DFT results

DFT-PBE gives Mo4CoPtNi2 (P4/mmm) (with the lattice vectors of Fe4CoPtNi2) a DOS within ~0.2 eV of EF of 0.816 states/eV per atom.

revPBE gives TaNb3As2P2 (Cm) a DOS within ~0.2 eV of EF of 0.170 states/eV per atom.

DFT-PBE predicts that Ga2NP (P3m1) has a DOS within ~0.2 eV of EF of 0.079 states/eV per atom.

DFT (LDA) gives TiAl (P-6m2) (+0.8% biaxial strain in the (11-20) plane) a DOS within ~0.2 eV of EF of 1.273 states/eV per atom and a mean carrier speed at the Fermi energy of 2.892 10⁵ m/s.

DFT (LDA) gives PbCuPF (P4/mmm) (with the lattice vectors of SnCuPF) a DOS within ~0.2 eV of EF of 0.166 states/eV per atom and a mean carrier speed at the Fermi energy of 11.68 10⁵ m/s.

LDA (VWN) predicts that Fe4N (tetrairon nitride) (Pm-3m) (uniaxial strain ∥ [001]: +0.5%) has a DOS within ~0.2 eV of EF of 1.113 states/eV per atom, a degree of spin polarisation around EF of -21.98 % and a largest local magnetic moment (spin contribution) of 2.819 Bohr magnetons. When unstrained Fe4N (γ' antiperovskite, Pm-3m) is measured, the ordered moment is 2.98 μB (for Fe, corner site Fe I).

rev-vdW-DF2 gives TaWS4 (P-6m2) (+2% equibiaxial strain in (0001)) a DOS within ~0.2 eV of EF of 0.406 states/eV per atom, an energy relative to the unstrained structure of 12.79 meV per atom and an average in-plane stress (tensile positive) of 5.254 GPa.

DFT-PBE gives HfMoCN (R3m) (with the lattice vectors of TiMoCN) a DOS within ~0.2 eV of EF of 0.327 states/eV per atom and a mean carrier speed at the Fermi energy of 6.008 10⁵ m/s.

DFT-PBE gives In4GaBi5 (R3m) (+2.25% biaxial strain in the (0001) plane) (remark: doubtful) a DOS within ~0.2 eV of EF of 0.145 states/eV per atom.

WC gives Ag4AsF (R-3m) a DOS within ~0.2 eV of EF of 0.184 states/eV per atom.

LAK gives FePtPdNi (Pmmm) (-1.5% equibiaxial strain in (010)) a DOS within ~0.2 eV of EF of 0.543 states/eV per atom, a mean carrier speed at the Fermi energy of 4.201 10⁵ m/s, a degree of spin polarisation around EF of -63.93 % and a largest local magnetic moment (spin contribution) of 3.467 Bohr magnetons.

TPSS predicts that KNi2PBr (I4mm) (at 2 GPa) has a DOS within ~0.2 eV of EF of 0.669 states/eV per atom.